r²SCAN+rVV10 run on lone Co ad-atom on Pt(100) finished: distance to the nearest Pt atom (at the easiest hop's saddle) = 2.35 Å, height above the clean surface's outermost atom (at the easiest hop's saddle) = 1.84 Å, Bader charge (at the easiest hop's saddle) = 0.60 e, magnitude of its Hirshfeld spin moment (at the easiest hop's saddle) = 2.42 μB